DFT results

Compound  Symmetry  Case  Method  Remark  Theoretical strength as a fraction of the modulus of elasticity E
GeTe  R3m  polar rhombohedral structure, in tension along [10-10], other stresses relaxed  r2SCAN meta-GGA  this method missed its lab check; the functionals may not fail in the same way  0.017
NiSi  Pnma, No. 62  MnP-type, b < a < c, uniaxial tension along [100], all other stress components relaxed  r2SCAN meta-GGA  this method missed its lab check; not well converged with the k-mesh, so an early peak may not be real  0.029